Calculated properties

Crystal & Space group & System & Functional & Remark & Result \\
\hline
α-cristobalite SiO$_2$(101) surface with 4.9 single silanol groups per nm² & - & band of the antisymmetric deformation of CH3 bonded to Si (6 modes per cell) at the reacting site before the step O-SiMe3* + SiH(NMe2)3 → O-SiH(NMe2)2* + SiMe3(NMe2) (earlier: SiMe3(NMe2) binds at O-H and loses NMe2 as HNMe2), 1.6 nm² cell & r2SCAN+rVV10 & not checked against measurements & IR band intensity per simulation cell (electric field along the surface normal) 8.4 km/mol \\
SiClI$_3$* → SiClI$_2$* + I* on Si-terminated HfSi(210) (b < c < a) & - & - & RPBE//rev-vdW-DF2 & not checked against measurements; an adsorbate has partly split; a pose with a barely broken bond is lower & surface reaction energy ΔE, each adsorbate in its own cell -1.18 eV \\
activated complex through which BBr$_3$ and BCl$_3$ exchange ligands in the gas phase to form BBr$_2$Cl and BBrCl$_2$ & - & singlet path, step 2 of 2 & ωB97X-D3(BJ) & - & boron–bromine distance for the bond that the reaction cleaves 2.31 Å; MBO(B–Br) for the bond broken during the reaction 0.59; boron–chlorine distance for the bond that the reaction cleaves 2.26 Å; MBO(B–Cl) for the bond broken during the reaction 0.49; distance between the B and Cl atoms that become bonded in the reaction 1.86 Å; MBO(B–Cl) for the bond formed during the reaction 0.99 \\
fluorine-terminated m-ZrO$_2$($\bar{1}$11) with a F surface density of 18.0 nm⁻² & - & reaction Zr(HCOO)3* + F* + HCOOH(g) → Zr(HCOO)4* + HF(g) at a top Zr atom (originally bonded to 6 F; already out on the surface, 6.4 Å from its lattice site), in a rebuilt form of the surface, 1.33 nm² cell & RPBE//r2SCAN+rVV10 & not checked against measurements; includes a rearrangement of the surface; the last uptake includes an O atom's return to its site; the surface has many rebuilt forms, and lower ones may exist; the surface is metastable, as it has a lower form & reaction energy of the ligand's uptake -0.26 eV \\
Ga-Zn-O in the amorphous phase (Ga:Zn at. ratio 1:5) & - & 12 Ga atoms, defect-free, quenched sample 7 & LAK on r2SCAN geometries & such values missed their lab check; a learned potential made the glass & site-averaged absolute value of C_Q for ⁷¹Ga (all Ga sites) 15.4 MHz; magnitude of the ⁷¹Ga quadrupole coupling constant C_Q averaged over the 11 atoms with 4 O nearest neighbors 15.5 MHz \\
amorphous In2O3 & - & In atom (bonded to 6 O; 3.37 Å from the defect) at an O vacancy (charge +2; the missing O was bonded to 3 In; nearest metals In at 2.0 Å, In at 2.1 Å, In at 2.2 Å, In at 3.4 Å and In at 3.6 Å) & HSE06 on r2SCAN geometries & such values missed their lab check, which had only other elements; a learned potential made the glass & nuclear quadrupole interaction constant C_Q(¹¹⁵In) -245 MHz \\
single Zn adatom at a close-packed step on the Al(100) surface & - & - & PBEsol & the same calculation in r2SCAN+rVV10 missed its lab check on metal adatoms & adsorption energy at the step foot, relative to the free atom (negative = bound) -1.497 eV \\
amorphous InGaZn$_4$O$_7$ with an amorphous Al$_2$O$_3$ overlayer & - & O vacancy with added N (charge -1; 0.9 Å into the amorphous InGaZn4O7 from the interface; nearest its centre are N at 0.0 Å, Al at 1.9 Å and Ga at 1.9 Å) in a stack & PBEsol on HSE06 geometries & atoms' shifts narrowly missed their lab check; one small model of the interface & initial-state contribution to the defect-induced O 1s binding-energy shift ΔE$_B$ of an individual atom 3.4 Å from the defect center (algebraically lower of 2 distinct shifts at that distance) -0.41 eV; defect-induced O 1s core-level binding energy shift (initial-state approximation, single atom at 3.4 Å from the defect centre, higher-valued of 2 groups there) -0.18 eV; initial-state shift in the 1s binding energy of one oxygen atom caused by the defect centered 3.5 Å away -0.11 eV \\
luzonite-type Ga$_{0.75}$Al$_{0.25}$As & - & Pt$_{\mathrm{Al}}$ defect, an ordered alloy & r2SCAN & this charge state isn't settled & minimum Pt–As interatomic distance in charge state +1 2.40 Å; Δr(Pt) from the lattice site, q = +1 0.20 Å; minimum Pt–As interatomic distance in charge state 0 2.41 Å; Δr(Pt) from the lattice site, q = 0 0.18 Å; minimum Pt–As interatomic distance in charge state -1 2.42 Å; Δr(Pt) from the lattice site, q = -1 0.00 Å \\
C(11$\bar{2}$0) surface & No. 194 & graphitic structure, 16.0 Å slab, relaxed in the 1×1 cell, cut between atomic planes 1.23 Å apart, for the C atom 0.91 Å below the outermost atom & r2SCAN+rVV10 & may depend on the slab's thickness; the clean faces are a reconstruction, which may need heat to form & out-of-plane displacement Δz from the bulk site (positive outward) -0.04 Å; in-plane displacement from the bulk position 0.29 Å; net Bader charge 0.02 e; shortest C-C interatomic distance 1.405 Å \\
the gas-phase protolysis Rh(Me-amd)(CO)2 + HI → RhI(CO)2 + HMe-amd & - & HMe-amd: N,N'-dimethylacetamidine, Me-amd: N,N'-dimethylacetamidinate & ωB97X-D3(BJ) & - & entropy of reaction at 298 K and 1 bar 47.2 J/(mol K) \\
a-HfSiO$_4$ & - & reaction Hf-O + CH3OH → Hf-OCH3 + H-O of one molecule with one Hf-O bond, at one 2.19 Å bond picked as typical, with the attacked Hf bonded to 7 O, and the leaving O to 1 Si and 2 Hf at angles of 87° and 136° to the bond & r2SCAN+rVV10 & this method missed its lab check on reaction energies; a learned potential made the glass; other bonds change too; the search is unsure in glasses with a metal; the attacked bond doesn't fully break & ΔG$_{rxn}$ (25 °C, each gas at 1 bar) 0.84 eV; ΔG$_{rxn}$ (400 °C, each gas at 1 bar) 1.59 eV; ΔG$_{rxn}$ (900 °C, each gas at 1 bar) 2.56 eV \\
In-Zn-O in the amorphous phase (In:Zn at. ratio 1:3) & - & O atom (bonded to 3 In; 3.42 Å from the defect) at interstitial H (charge +1; as a hydroxyl; nearest metals Zn at 2.3 Å, Zn at 2.4 Å, In at 2.6 Å, In at 2.8 Å and In at 2.9 Å) & LAK on r2SCAN geometries & such values missed their lab check; a learned potential made the glass & ¹⁷O quadrupolar coupling constant C_Q 4.40 MHz \\
wurtzite GaN & P63mc & Be on Ga's site next to a vacancy of N, in its lowest form at each charge & HSE06 & not checked against measurements & ΔE$_f$ (q = +2, E$_F$ = E$_{VBM}$) at a hydrostatic volume change ΔV/V$_0$ = -1.5% 53 meV; ΔE$_f$ (q = +2, E$_F$ = E$_{VBM}$) at a hydrostatic volume change ΔV/V$_0$ = +1.5% -62 meV; strain-induced shift in formation energy under -2% in-plane biaxial strain on (001), q = +2, E$_F$ = E$_{VBM}$ 251 meV; strain-induced shift in formation energy under +2% in-plane biaxial strain on (001), q = +2, E$_F$ = E$_{VBM}$ -76 meV; strain-induced shift in formation energy for the lowest-energy defect orientation, uniaxial stress along [100], -1% strain, q = +2, E$_F$ = E$_{VBM}$ 94 meV; strain-induced shift in formation energy for the lowest-energy defect orientation, uniaxial stress along [100], +1% strain, q = +2, E$_F$ = E$_{VBM}$ 2 meV \\
alpha-Al2O3 & R-3c & Si on Al's site, net spin 0 μB at charge +1 and 1 μB at charge 0 & HISS + one-dimensional multiphonon theory with HSE06 coupling & one charge is never the lowest (negative U); from an extrapolated curve; other routes probably dominate; such values missed their lab check badly, and real capture can be far faster & direct MPE electron capture cross section at 300 K (initial charge +1) 7.7e-18 cm² \\
VSi$_2$ & No. 180 & interstitial B diffusion, in the fastest direction, along [001] & PBEsol + harmonic transition-state theory on rescaled r2SCAN geometries and vibrations & not checked against measurements; most of the impurity would be trapped at vacancies, so a measured diffusivity would be lower; reaching this path from the most stable site may cost more & common logarithm of the diffusion constant in m² s⁻¹ at 100 °C -36.7; common logarithm of the diffusion constant in m² s⁻¹ at 400 °C -22.9; common logarithm of the diffusion constant in m² s⁻¹ at 800 °C -16.5; diffusion activation energy Q (from the slope of the Arrhenius plot at 400 °C) 2.30 eV; log10 D$_0$ (D$_0$ in m²/s, T = 400 °C) -5.7 \\
the reaction 2 Ni(iPr-dad)2(g) + SiCl4(g) → Ni2Si(s) + 2 iPr-dad(g) + 6 C2H4(g) + 4 HCN(g) + 4 HCl(g) & - & iPr-dad: 1,4-diisopropyl-1,4-diazabutadiene & ωB97M(2) with measured sublimation enthalpies and rev-vdW-DF2's formation energy of the solid & the same calculation in ωB97M-V missed its lab check & change in enthalpy on reaction, ΔH, at 298 K 10.98 eV \\
wurtzite ZnO & - & Ru$_{\mathrm{Zn}}$ defect, charge 0, spin 2, about Cs symmetry, nucleus: O with 4 Zn at 1.96 to 1.98 Å, 5.0 Å from the atom with the most spin, mean of 4 alike & PBEsol on HSE06 geometries & the sign means little, as η is near 1 & C$_Q$(¹⁷O) 0.21 MHz \\
amorphous In-Ga-Zn oxide (In:Ga:Zn = 4:1:1) & - & O atom (bonded to 2 In, 1 Ga and 1 Zn; 2.55 Å from the defect) at an O vacancy (charge +2; the missing O was bonded to 4 In; nearest metals In at 2.0 Å, In at 2.6 Å, In at 2.6 Å, In at 2.7 Å and In at 3.6 Å) & HSE06 on r2SCAN geometries & such values missed their lab check; a learned potential made the glass; includes a lasting rearrangement of the glass & ¹⁷O quadrupolar coupling constant C_Q -1.82 MHz \\
monoclinic HfO$_2$($\bar{1}$11) ALD starting surface with 2.3 terminal hydroxyls and 2.3 bridging hydroxyls (OH) per nm² & - & reaction O-GaEt2* + H2O → O-GaEt(OH)* + C2H6 (co-reactant's ligand exchange; following O-H* + GaEt3 → O-GaEt2* + C2H6; the grafted Ga is bonded to one O and one OH of the surface), 1.31 nm² cell & r2SCAN+rVV10 & this method missed its lab check on barriers; a higher saddle may lie on the way; the barrier may be largely the molecule's release from another site; the saddle covers only a later part of the step; the saddle covers only part of the step & ΔE‡_rev (adsorbed products) 1.93 eV \\
AlOs & No. 221 & free-standing 1.21 nm diameter [110] nanowire, 36 atoms per repeat, as Al18Os18, 300 K, current along the wire & PBEsol + non-self-consistent spin-orbit coupling on rescaled r2SCAN geometries & not checked against measurements; functionals differ widely on its moments; run without spin, though it may be magnetic & conductance in the ballistic limit (Fermi energy shifted by -0.2 eV) 6.08 G₀; conductance in the ballistic limit (Fermi energy shifted by -0.1 eV) 5.63 G₀; conductance in the ballistic limit (Fermi energy shifted by +0.1 eV) 5.70 G₀; conductance in the ballistic limit (Fermi energy shifted by +0.2 eV) 4.75 G₀ \\
a-InGaZnO (In:Ga:Zn = 1:3:2) & - & O atom (bonded to 2 Ga and 1 Zn; to 2 Ga and 2 Zn without the defect; 3.93 Å from the defect) at interstitial H (charge -1; as H on metal; nearest metals Ga at 1.6 Å, Zn at 1.8 Å, Ga at 3.1 Å, In at 3.2 Å and Ga at 3.3 Å) & r2SCAN & not checked against measurements; a learned potential made the glass; usually not the lowest form at this charge; without the cell's charged background, about 0.2 eV higher per unit of positive charge; with the core hole its sign may differ & initial-state ΔBE(O 1s) vs. the O mean in the defect-free film -0.34 eV; initial-state O 1s core-level shift (CLS) from the same atom's binding energy in the pristine structure -0.25 eV \\
α-quartz GeO2 & P3121 & vacancy of O, net spin 0 μB at charge +2 and 1 μB at charge +1 & HSE06 + one-dimensional multiphonon theory & one charge is never the lowest (negative U); one vibration describes it poorly; from an extrapolated curve; other routes probably dominate; such values missed their lab check badly, and real capture can be far faster & direct MPE electron capture cross section at 300 K (initial charge +2) 2e-18 cm²; direct MPE electron capture cross section at 150 K (initial charge +2) 4.9e-24 cm²; direct MPE electron capture cross section at 450 K (initial charge +2) 1.6e-16 cm²; electron trapping coefficient at 300 K via direct multiphonon emission, trap charge state +2 prior to capture 3.6e-11 cm³/s; E$_σ$ for electron capture near 300 K, initial charge state q = +2 0.34 eV \\
adsorbate-free Mo(110) & - & band of the symmetric Mo-C stretch of CH3 bonded to three Mo (one mode per cell) at the reacting site after the step Pt(MeCp)Me3 → Pt(MeCp)Me2* + Me*, 1.1 nm² cell & r2SCAN+rVV10 & not checked against measurements; other bonds also changed, which the equation doesn't show; the product may have lower forms & IR band intensity per simulation cell (electric field along the surface normal) 0.4 km/mol \\
aqueous cleavage of the Ge-Ge bond of Ge(OGeH3)2(GeH3)-GeH3 (a cluster model of germanium under its native oxide) by HF & - & 3 further explicit waters, etchant at 1 mol/L, associative path & LC-ωPBE-D3(BJ)/SMD//B3LYP-D4 & this method missed its lab check & ΔG(separated reactants → reactant complex) at 25 °C 12.7 kJ mol⁻¹; G$_{rel}$ of the 1st TS (Ge–F formation with 2-fold H transfer, 25 °C, separated reactants as reference) 69.6 kJ mol⁻¹; Gibbs free energy of the first intermediate (adduct) relative to the separated reactants at 25 °C 61.1 kJ mol⁻¹; ΔG(IM2) relative to isolated reactants (bond cleaved, new group on central atom, T = 25 °C) 123.4 kJ mol⁻¹; free energy of the third activated complex (H transfer) relative to the sum of the individual reactant free energies at 25 °C 123.8 kJ mol⁻¹; relative free energy of the product complex (PC) at 25 °C, with the sum of the isolated reactants set to zero -2.1 kJ mol⁻¹ \\
a shorted capacitor of wurtzite Al0.86Sc0.14N (0001) between W-ended WN(0001) electrodes & - & 8 cation planes thick, ordered alloy with zigzag chains of the rarer cation, NiAs-type WN strained to fit the film, abrupt single-domain model, planes counted from the interface that the polarization points away from & r2SCAN+rVV10 & not checked against measurements & out-of-plane polar cation–anion displacement in cation layer 7 0.58 Å; out-of-plane polar cation–anion displacement in cation layer 8 0.62 Å \\
reaction C2* → 2 C* on Al/Cu-terminated η2-CuAl(001) (axes b < c < a) & - & - & optB88-vdW//rev-vdW-DF2 & the same calculation in rev-vdW-DF2 missed its lab check; the surface itself rearranges & activation energy from the adsorbed reactant 2.56 eV \\
Ta$_4$N$_5$ & No. 87 & Mn$_{\mathrm{i}}$ defect & PBEsol on r2SCAN geometries & not checked against measurements & E$_{sol}$(Mn) vs. bulk Mn 1.70 eV \\
ordered Sc$_{0.125}$Al$_{0.875}$N & No. 8 & Li$_{\mathrm{Sc}}$ defect, an ordered alloy, with the pure elements as reservoirs & rev-vdW-DF2 with HSE06 band edges & not checked against measurements & formation energy with the Fermi level at midgap 3.89 eV; lowest-formation-energy charge state at midgap -2 e \\
H-occupied O vacancy in amorphous In-Sn oxide with In:Sn = 1:1 & - & mean over sites & DD-PBE0 & a learned potential made the glass; not checked against measurements & H incorporation energy per atom in the vacancy, referenced to H$_2$ gas, charge 0 when empty and +1 when filled, Fermi level at the CBM (negative is favorable) -0.04 eV; H incorporation energy per atom in the vacancy, referenced to H$_2$ gas, charge +2 when empty and +1 when filled, Fermi level at the CBM (negative is favorable) -0.57 eV \\
In-Zn-O in the amorphous phase (In:Zn at. ratio 1:2) & - & O atom (bonded to 1 In and 3 Zn; 2.92 Å from the defect) at interstitial H (charge +1; as a hydroxyl; nearest metals Zn at 2.3 Å, Zn at 2.4 Å, Zn at 2.5 Å, In at 2.6 Å and Zn at 2.7 Å) & r2SCAN & not checked against measurements; a learned potential made the glass; includes a lasting rearrangement of the glass; without the cell's charged background, about 0.2 eV higher per unit of positive charge; with the core hole its sign may differ & initial-state ΔBE(O 1s) vs. the O mean in the defect-free film 0.42 eV; initial-state O 1s core-level shift (CLS) from the same atom's binding energy in the pristine structure 0.02 eV \\
the reaction Pt(CH3)2(CO)2* → Pt(CH3)2(CO)* + CO* on Si-terminated PtSi(011) (axes b < a < c) precovered with 2.5 H per nm² & - & 1.58 nm² cell & optB88-vdW//rev-vdW-DF2 & the same calculation in rev-vdW-DF2 missed its lab check on clean surfaces' barriers; it may split as it lands; only an estimate, as no saddle converged & activation energy from the adsorbed reactant 0.49 eV \\